DFT results

We ran r²SCAN + a Boltzmann size-effect model on BiPd (P63/mmc) ((10-10) single crystal, transport along [-12-10], fully diffuse surface scattering (p = 0)) (remark: not checked against measurements; its bulk resistivity comes from a calculation that missed its lab check) and found that its square-wire resistivity at 295 K and 5 nm linewidth is 31.5 micro-ohm cm, its square-wire resistivity at 295 K and 10 nm linewidth is 20.7 micro-ohm cm and its square-wire resistivity at 295 K and 20 nm linewidth is 15.4 micro-ohm cm.